GGA-PBEsol gives the La1 Mg1 Pd4 Sc2(11-20) surface (space group R-3m, #166) (11.4-Å-thick slab) a density of states within about 0.2 eV of the Fermi level of 0.736 states/eV per atom.
GGA-PBEsol gives the Au2 P1 Rb1 Se4(010) surface (space group I222, #23) (4.0-Å-thick slab) a surface energy of 0.1 J/m².